- Ta substituting for Ru at the coincidence interface of RuAl(110) with O-terminated α-quartz SiO2(0001), one solute atom per 1.26 nm², matched at 10:6 surface cells, rotated by 0°, SiO2 strained by 1.1% and -1%: DFT-r2SCAN (remark: not checked against measurements; an idealized interface, with no sites tried inside the SiO2; the partner has distorted; may not be fully relaxed; the host has moments that may be an artifact; the interface was relaxed in a higher electronic state; the conductor would break within itself first; the fracture surfaces are metastable; the bare oxygen-rich face may have a lower form) free surface segregation energy, bulk RuAl substitutional site → RuAl fracture surface (negative when surface-bound) -2.37 eV